Simulation summary

rev-vdW-DF2 run on α-nitrogen [Pa-3], under 1.5 GPa pressure (remark: doubtful: the pseudopotential, basis or grid may have caused an error) finished: hole conductivity effective mass (directional harmonic mean) = 6.665 m0
hybrid DFT (HSE06) run on thallium uranium fluoride (TlUF6) [R-3] finished: largest on-site spin moment = 0.856 Bohr magnetons
HLE16 run on strontium scandium oxide (Sr3Sc4O9) [R3] finished: electron effective mass = 1.57 m0
r2SCAN+D3(BJ) run on Sc6S2Se2Te5 [C2/m] finished: V/N = 27.1 Å3/atom
PET-OMAD-S (machine-learned potential) run on Cu3BrI2 [Imm2] finished: lowest zone-centre optic mode frequency (negative when imaginary) = 45.10 1/cm
r2SCAN-L run on indium gallium telluride (In5GaTe8) [I-4] finished: density of electronic states g(E) within roughly 0.4 eV on either side of the Fermi level = 0.306 states/eV per atom
DFT (r2SCAN) run on MnAl6 intermetallic [Cmcm], [001]–[100] shear strain: +2.4% finished: avg. NN distance r_NN = 2.474 Å, minimum distance from Mn to its nearest neighbors = 2.414 Å, d_max from Mn to its first coordination shell = 2.612 Å
BLYP run on Hf3TiFe2 intermetallic [Amm2] finished: density of electronic states g(E) within roughly 0.2 eV on either side of the Fermi level = 1.082 states/eV per atom, spin polarisation in the vicinity of the Fermi level = -6.33 %, largest on-site spin moment = 0.461 Bohr magnetons
DFT (r2SCAN) run on magnesium zirconium titanium oxide (Mg4Zr3TiO12) [P4/mmm], under 2 GPa pressure finished: theoretical minimum vertical band gap = 1.337 eV
PET-OMAD-S (machine-learned potential) run on TiNbW2Al12 intermetallic [Pmmm], +1% [100] uniaxial strain finished: V/N = 15.2 Å3/atom
r2SCAN+SOC run on Cr2Se2ClI [Pmm2], biaxial ε_∥ = +1%, (001) plane finished: net spin moment = 1.00 Bohr magnetons per atom
r2SCAN+D3(BJ) run on Zr3Hf2S7Se3 [P3m1] finished: V/N = 23.3 Å3/atom
r2SCAN+rVV10 run on CoAg3Sn4 intermetallic [P-3m1] finished: V/N = 20.9 Å3/atom
mBEEF run on Mg2SeS [P-4m2], -2% [100] uniaxial strain (remark: doubtful) finished: hole conductivity effective mass (directional harmonic mean) = 0.718 m0
N12 run on La2Pd3PtAgGa3 [Cm], biaxial ε_∥ = -3%, (001) plane finished: theoretical electronic band gap = 0.00 eV
PET-OMat-S (machine-learned potential) run on Mn5Pd [P-3m1] (remark: without LO-TO splitting) finished: highest phonon wavenumber at q = 0 (without LO–TO splitting) = 262 1/cm